First-principles data

CuGeF<sub>6</sub> (No. 2), under biaxial strain of -1.5% in the (001) plane by PBEsol (remark: without LO-TO splitting) => ω<sub>max</sub>(Γ) 639 1/cm
ordered Ge<sub>0.625</sub>Si<sub>0.375</sub> (No. 8), (010)-plane biaxial strain: +2%, cell clamped out of plane by Tersoff (force field) (remark: without LO-TO splitting) => ω<sub>max</sub>(Γ) 421 1/cm